Calculated properties

Formula; Space group; Method; CBM effective mass [m_0]
triclinic C2H7N4SBr; P-1; r²SCAN+rVV10; 6.90
rhombohedral Na6NpO6; R-3; DFT-r2SCAN; 12.00
KCu(SO4)2; C2/m; DFT-r2SCAN; 3.90
tetragonal CaAuF4; I4/mcm; DFT-r2SCAN; 36.00
trigonal Rb3AmV2O8; P-3m1; DFT-r2SCAN; 22.00
rhombohedral Ca3NiCl8; R-3m; r²SCAN+U+rVV10; 6.30
tetragonal FeAuBr4; P-42c; r²SCAN+U+rVV10; 8.20
monoclinic Tl2LaBiSe4; P2/m; r²SCAN+rVV10; 0.22
orthorhombic SrZnO2; Pnma; DFT-r2SCAN; 0.35
B-type Sc2O3; -; DFT-r2SCAN; 3.10
trigonal NaPbVCl6; P312; r²SCAN+U+rVV10; 19.00
monoclinic KZnAsSe3; P21/m; r²SCAN+rVV10; 0.32
MgSnTeO6; P-31c; DFT-r2SCAN; 0.30
tetragonal TlH2AsO4; I-42d; DFT-r2SCAN; 1.20
rhombohedral SrTcF6; R-3m; DFT-r2SCAN; 9.70
Ag2Ni3Cl8; C2/m; r²SCAN+U; 4.40
AuAlO2; R-3m; DFT-r2SCAN; 0.59
trigonal BaInAlF6; P3m1; DFT-r2SCAN; 1.10
tetragonal Zn2PCl; I-42d; DFT-r2SCAN; 0.22
LaAuO3; P21/m; DFT-r2SCAN; 2.80
CsVCl3; P63/mmc; r²SCAN+U+rVV10; 5.20
triclinic Mg2CdO2(SO4); P-1; DFT-r2SCAN; 0.49
hexagonal SrBi2O(BO3)2; P63/m; r²SCAN+rVV10; 2.40
FrK2Ag3Sb2; R-3m; r²SCAN+rVV10; 0.27
rhombohedral Rb2MgMnBr6; R-3m; r²SCAN+U+rVV10; 0.52
FeZrF6; P-1; r²SCAN+U; 9.60
NaAlVCl6; P-31c; r²SCAN+U; 21.00
monoclinic C7H7ClN2; Cc; r²SCAN+rVV10; 2.30
Rb2SmHoSe4; P2/m; r²SCAN+rVV10; 0.54
monoclinic KHg3F7; C2/m; DFT-r2SCAN; 0.44
proustite (Ag3AsS3); -; DFT-r2SCAN; 0.52
monoclinic TlNi3O6; C2/m; r²SCAN+U; 1.60